Computed values

GdSb (Fm-3m)
functional: r2SCAN+rVV10
highest spin moment in any atom-centred sphere: 7.08 μ_B

ZnNiHfO4 (Imma, No. 74)
functional: r2SCAN+U
highest spin moment in any atom-centred sphere: 1.69 μ_B
energy by which the best altermagnetic configuration is favored over the best non-altermagnetic one: -9.4 meV per magnetic atom

RbMnAcBr6 (P-31c, No. 163)
functional: r2SCAN+U+rVV10
highest spin moment in any atom-centred sphere: 4.58 μ_B

Cr4Al8Si3 (P-1)
functional: DFT (r2SCAN)
highest spin moment in any atom-centred sphere: 2.00 μ_B

Rh2Pt9Ag (P4/mmm, No. 123)
functional: DFT (r2SCAN)
highest spin moment in any atom-centred sphere: 0.82 μ_B

GdCoSi2 (Cmcm, No. 63)
functional: DFT (r2SCAN)
highest spin moment in any atom-centred sphere: 7.08 μ_B

BiMnO(PO4) (P2_1/c, No. 14)
functional: r2SCAN+U
highest spin moment in any atom-centred sphere: 4.21 μ_B
energy by which the best altermagnetic configuration is favored over the best non-altermagnetic one: -1.5 meV per magnetic atom

Cs2MnAlTe4 (Fddd)
functional: r2SCAN+rVV10
highest spin moment in any atom-centred sphere: 3.96 μ_B